Calculated properties

compound & space group & system & theory & remark & result \\
\hline
HgCd$_4$S$_4$Te & I-4m2 & - & PBEsol & doubtful: the gap is so narrow that the bands may be inverted & m$_e$* 0.05 m0 \\
Zn$_3$Mg$_2$Se$_3$TeS & Cm & - & TASK & - & m$_e$* 0.23 m0 \\
Mg2Zr2Cd & I4/mmm & on the lattice of Mg2Zr2Zn & r²SCAN & - & lowest zone-center optical phonon frequency (negative if imaginary) 109.5 cm^-1 \\
AlAuZr & P6$_3$mc & - & LDA & - & mean atomic volume 18 Å³/atom \\